Computed values

TbCoGe in Pnma, #62 | r2SCAN | density 9.03 g/cm³ | energy above competing phases 25 meV/atom | states at Fermi level 0.81 per eV per atom
HfNbB3 in Cmcm, #63 | r2SCAN | density 9.61 g/cm³ | energy above competing phases 13 meV/atom | cohesive energy 7.25 eV/atom | states at Fermi level 0.14 per eV per atom